Calculated properties

SnPb3Te4 (space group Pm-3m, #221) was studied in MACE-MPA-0 (machine-learned potential), where its ΔHf equals -0.40 eV per atom.